CoNi (C2) / r2SCAN / E_form: 0.01 eV atom⁻¹
MnPd12Zn3 (P4/mmm) / r2SCAN / manganese site moment: 4.14 Bohr magnetons
ScHfRh4Si2 (Amm2) / r2SCAN / ⟨q_Bader⟩(Sc): 1.62 e / ⟨q_Bader⟩(Hf): 1.75 e / ⟨q_Bader⟩(Rh): -1.06 e / ⟨q_Bader⟩(Si): 0.44 e
Tl3AsS3 (R3m) / r2SCAN+rVV10 / mean Tl Bader volume: 28.7 Å3 / mean As Bader volume: 19.5 Å3 / mean S Bader volume: 26.5 Å3